Within HSE06 on r²SCAN geometries, a Ga atom (bonded to 4 O; 3.02 Å from the defect) at interstitial H (charge -1; as H on metal; nearest metals Zn at 1.7 Å, Ga at 1.8 Å, Ga at 3.0 Å, Zn at 3.3 Å and Ga at 3.3 Å) in a-InGaZnO4 (cooling rate 3 K/ps) (remark: such values missed their lab check; a learned potential made the glass; usually not the lowest form at this charge; includes a lasting rearrangement of the glass) is found to have a quadrupole coupling C_Q of ⁷¹Ga of 20.3 MHz.
A Ga atom (bonded to 4 O at 1.82 to 1.85 Å) in amorphous Ga2O3 (defect-free, quenched sample 3) was studied in LAK on r²SCAN geometries (remark: such values missed their lab check; a learned potential made the glass; the sign means little, as η is near 1), where its quadrupole coupling C_Q of ⁷¹Ga equals -2.9 MHz.